First-principles data

Q: What does r2SCAN give for Ba2ZrSnO6 (P4/mmm)?
A: The mean atomic volume is 14.5 Å3/atom.